CeCo2P2 in I4/mmm was studied in PBEsol (remark: doubtful), where its density of states within about 0.2 eV of the Fermi level equals 0.834 states/eV per atom.
Within r2SCAN+rVV10, Pd2P in Fm-3m is found to have a density of states within about 0.2 eV of the Fermi level of 0.633 states/eV per atom, a mean Fermi velocity of 6.198 10⁵ m/s, a Drude plasma energy (mean over directions) of 6.836 eV and a resistivity times mean free path, ρλ (mean over directions) of 7.160 10⁻¹⁶ Ω m².